First-principles data

Compound; Case; Functional; Hirshfeld charge of the first reactant fragment [e]
gas-phase complex formed between RuCl4 and CH3CH(CH3)OH before protolysis releases HCl and leaves Ru(CH3CH(CH3)O)Cl3; S = 0; ωB97X-D3(BJ); -0.17
post-reaction complex of the ligand exchange RuHCl3 + BH3 → RuH2Cl2 + BH2Cl in the gas phase; S = 0; ωB97X-D3(BJ); -0.08